formula	symmetry	system	method	remark	substitution energy [eV]
ordered Mg0.75Zn0.25O	#221	S atom occupying an O lattice site (next to 6 Mg), site fraction 1/16	PBE+D3	doubtful: it includes the strain energy of another functional's geometry	4.60
ordered Si0.5Ge0.5	#166	As atom occupying a Ge lattice site (next to 4 Ge), site fraction 1/16	PW91	doubtful: it includes the strain energy of another functional's geometry	0.50
Hf2ZrS6	#164	As atom occupying a S lattice site (site 1 of 3), site fraction 1/24	r²SCAN+D3(BJ)	-	3.04
MgGa2GeN4	#25	Bi atom occupying a Ge lattice site, 1 in every 4, with +2% equibiaxial strain parallel to (001) in the ordered crystal's frame	DFT-PBEsol	-	3.53
TaNbMo4P6	Cm	As substituting for P (site 2 of 3), 1 in 12	PET-OMAD-S (machine-learned potential)	-	0.95
SrAuSi3	I4mm	Pd substituting for Au, under +0.75% of biaxial strain in the (001) plane (on the ordered crystal's own axes), 1 in 9	MACE-MPA-0 (machine-learned potential)	-	-0.91
ordered Si0.5Sn0.5	#156	Ge atom occupying a Si lattice site (next to 4 Si), site fraction 1/12	DFT (LDA)	doubtful: it includes the strain energy of another functional's geometry	-0.12
FePd	#166	Pt atom occupying a Fe lattice site, site fraction 1/16	PET-OMat-S (machine-learned potential)	-	-0.63
Mg3SSe2	#44	In atom occupying a Mg lattice site (next to 1 S and 3 Se), site fraction 1/15	DFT-PBEsol	-	2.49
H4CoO2Cl2	#12	Ni atom occupying a Co lattice site, site fraction 1/4	WC	doubtful: it includes the strain energy of another functional's geometry	-0.07
Ga2NP	P3m1	C substituting for N, 1 in 9	DFT-PBEsol	doubtful: it includes the strain energy of another functional's geometry	1.78
ordered GaTe0.5Se0.25S0.25	#156	Zn atom occupying a Ga lattice site (site 4 of 4), site fraction 1/16	SevenNet-l3i5+D3(BJ) (machine-learned potential)	-	0.46
ordered Ag2S0.5Se0.5	#38	As atom occupying a S lattice site, site fraction 1/4	PET-OMat-S (machine-learned potential)	-	1.16
TaS2	#166	Cl atom occupying a S lattice site (site 2 of 2), site fraction 1/16	PBE+D3(BJ)	-	0.02
Ti4CN3	#123	O atom occupying a N lattice site (site 2 of 2), site fraction 1/12	DFT-PBE	-	-1.81
MgSiN2	#166	Au atom occupying a Mg lattice site, site fraction 1/7	DFT (LDA)	doubtful: it includes the strain energy of another functional's geometry	7.08
GeSi2O6	#5	In atom occupying a Si lattice site, site fraction 1/8	DFT-PBE	-	6.98
ordered MoS0.75Se1.25	#156	N atom occupying a S lattice site (site 1 of 3), site fraction 1/9	PBE+D3(BJ)	-	1.96
MgMnO2	C2/m	Fe substituting for Mn, 1 in 8	DFT-r2SCAN	-	1.32
ordered Mo0.5W0.5SSe	#156	N atom occupying a Se lattice site (next to 3 Mo), site fraction 1/8	DFT (LDA)	doubtful: it includes the strain energy of another functional's geometry	0.34
CdHg2Te3	#156	I atom occupying a Te lattice site (next to 4 Hg), site fraction 1/12	MACE-MPA-0 (machine-learned potential)	-	-0.09
4Hb-TaSe2	-	I atom occupying a Se lattice site (site 1 of 2), site fraction 1/24	PBE+D3(BJ)	-	0.45
Ga4Al2As5Sb	#6	Te atom occupying a Sb lattice site, site fraction 1/4	DFT-r2SCAN	doubtful	0.03
Ge4SSeTe2	Pm	As substituting for Se, 1 in 4	DFT-PBEsol	-	0.66
CrNiAs	#189	Ga atom occupying an As lattice site (next to 3 Cr and 6 Ni), site fraction 1/9	DFT-PBE	-	0.44
PtCuAl4	P4/mmm	Cd substituting for Cu, 1 in 4	SCAN	doubtful: it includes the strain energy of another functional's geometry	1.13
MnCoAlSi	#216	Ge atom occupying a Si lattice site, site fraction 1/8	DFT-PBEsol	-	0.96
RuNiAl2	#225	Au atom occupying a Ni lattice site, site fraction 1/8	DFT (LDA)	doubtful: it includes the strain energy of another functional's geometry	0.99
wurtzite ZnTe	P63mc	In substituting for Zn, under +0.8% of biaxial strain in the (0001) plane, 1 in 18	DFT-PBE	doubtful	1.04
ordered ScTa0.5Nb0.5O4	#3	Cd atom occupying a Sc lattice site (site 1 of 2), site fraction 1/4	DFT-PBE	doubtful: it includes the strain energy of another functional's geometry	8.16
HgZn5S3Se3	#156	Sb atom occupying a S lattice site (next to 3 Hg and 1 Zn), site fraction 1/9	PET-OMat-S (machine-learned potential)	-	1.87
MgCdZn4O6	#156	Ga atom occupying a Zn lattice site (site 4 of 4), site fraction 1/12	PET-MAD-S 1.6 (machine-learned potential)	-	-0.69